When cubic AlB3N4 (P-43m) (at 8 GPa) is calculated with PBEsol (remark: without LO-TO splitting), the highest-frequency Γ mode without LO–TO splitting is 1046 cm-1. When Cs2HfCl4Br2 (I4/mmm) is calculated with PBEsol, the B0 is 11 GPa. When tetragonal ScPt5Al2 (I4/mmm) is calculated with r²SCAN (remark: without LO-TO splitting), the highest-frequency Γ mode without LO–TO splitting is 362 cm-1. We ran SevenNet-l3i5 (machine-learned potential) on rhombohedral YNi2Zn (R-3m) and found that its Voigt–Reuss–Hill shear modulus is 33.73 GPa, its Hill-averaged Young's modulus is 91.01 GPa, its elastic stiffness coefficient c11 is 178.6 GPa, its elastic stiffness coefficient c12 is 99.93 GPa, its elastic stiffness coefficient c13 is 60.95 GPa and its elastic stiffness coefficient c33 is 130.6 GPa. Measurements on unstrained InPS4 (tetragonal, I-4) find a = 5.6 Å and a density of 3.177 g/cm³ (calculated from X-ray cell). When InPS4 (I-4) (+1% uniaxial strain along [001]) is calculated with r²SCAN, the unit-cell edge length a is 5.714 angstrom, the c is 9.136 angstrom, the mass density is 3.050 g/cm3, the average nearest-neighbor distance is 2.120 angstrom, the shortest In–X distance (X in the first shell) is 2.499 angstrom and the longest In bond length in the first coordination shell is 2.499 angstrom. When SrCaSnO4 (Pmc21) is calculated with r²SCAN, the ε(0) is 11.9. When trigonal Zn2SSe (P3m1) (at 2 GPa) is calculated with r²SCAN, the unit-cell edge length a is 3.866 angstrom, the c is 6.357 angstrom, the mass density is 4.880 g/cm3, the average nearest-neighbor distance is 2.343 angstrom, the shortest S–X distance (X in the first shell) is 2.313 angstrom and the longest S bond length in the first coordination shell is 2.345 angstrom. We ran PBEsol on cubic Rb2SrCdCl6 (Fm-3m) (remark: doubtful: two programs disagree under PBEsol) and found that its directionally averaged hole effective mass (harmonic mean) is 1.793 m₀. We ran PET-OMat-S (machine-learned potential) on rhombohedral InGa4As5 (R3m) and found that its elastic stiffness coefficient c44 is 29.86 GPa, its Poisson's ratio (Voigt–Reuss–Hill average) is 0.250, its empirically estimated Vickers hardness is 5.049 GPa, its aggregate compressional wave velocity VP is 4.435 km s⁻¹, its polycrystalline shear wave velocity is 2.559 km s⁻¹ and its Debye temperature (elastic) is 289.3 K. When tetragonal LaCoP (I41md) (-0.8% biaxial strain in the (001) plane) is calculated with PBEsol, the DOS near EF (about ±0.2 eV) is 0.968 states/eV per atom, the strain energy is 1.316 meV/atom and the average in-plane normal stress (+ tensile, − compressive) is -1.541 GPa. When orthorhombic Cs2PbSb2 (Ibam) is calculated with PET-OMAD-S (machine-learned potential), the mean atomic volume is 47.0 Å3/atom. We ran HSE06 on monoclinic SrAs3 (C2/m) and found that its computed bandgap energy is 0.85 eV. We ran PBEsol on HgZn4Te5 (I-4m2) (at 4 GPa) and found that its computed bandgap energy is 0.96 eV. We ran PBEsol on hexagonal La2Pd2SiAs (P-6m2) and found that its elastic stiffness coefficient c33 is 113.7 GPa, its elastic stiffness coefficient c44 is 38.84 GPa, its polarization-averaged intraband plasma energy is 2.986 eV, its basal-plane Drude plasma energy ħω_p is 3.518 eV, its Drude plasma energy ħω_p along the c axis is 1.411 eV and its orientation-averaged ρλ product is 21.95 10⁻¹⁶ Ω m². When orthorhombic C2N2 (Pbca) (at 1 GPa) is calculated with HSE06+D3, the mean atomic volume is 15.6 Å3/atom. We ran LDA on monoclinic Pb6SSe5 (C2/m) (remark: doubtful) and found that its directionally averaged hole effective mass (harmonic mean) is 0.109 m₀. We ran PBEsol on monoclinic Na3LaAc2Te6 (C2/m) and found that its ε(0) is 15.1. We ran PBEsol on trigonal LaMnAsO6 (P312) (on the lattice of LaMnSbO6) (remark: without LO-TO splitting) and found that its highest-frequency Γ mode without LO–TO splitting is 659 cm-1. When FeCo3Pd2 (P2/m) (on the lattice of FeCo3Ni2) is calculated with HISS, the computed bandgap energy is 0.00 eV. When tetragonal FeAlGe (P4/nmm) is calculated with PBEsol, the lowest zone-centre optic mode frequency (negative when imaginary) is 152.0 cm-1. Measurements on CdAs2 (I4122) find a formation enthalpy of -4.2 kcal/mol, or -0.0607 eV/atom (298 K). When tetragonal CdAs2 (I4122) is calculated with PET-OMat-S (machine-learned potential), the E_f is -0.06 eV per atom. When Ba2SrO3 (Immm) is calculated with PBEsol, the computed bandgap energy is 2.02 eV. We ran PBEsol0 on orthorhombic CrAlS3 (Cmc21) and found that its computed bandgap energy is 2.70 eV. We ran PBEsol on monoclinic BaSn2O3 (C2/c) (+1.5% shear strain between [001] and [010]) (remark: without LO-TO splitting) and found that its highest-frequency Γ mode without LO–TO splitting is 597 cm-1.